- HgCdSe2 (P3m1), (11-20) surface, 4.4 Å film: r2SCAN ionisation energy 5.96 eV